| formula | case | theory | remark | result |
|---|---|---|---|---|
| anatase TiO2 | (101) film at +0.5% biaxial strain, space group C2/m, the ideal anatase cell's axes | r2SCAN+rVV10 | not checked against measurements | unit-cell dimension a 3.763 Å; unit cell parameter b 3.794 Å; unit-cell edge length c 9.561 Å; formula unit volume Vfu 34.12 Å^3; largest absolute difference between a cell angle and 90° 0.4 degrees |
| planar-constrained hexagonal h-Ga0.75Sc0.25N with 50% of the cations replaced by Al | zero pressure, one Al24Sc12Ga12N48 SQS | r2SCAN+rVV10 | - | a-axis length 3.402 Å; cell parameter c 4.346 Å |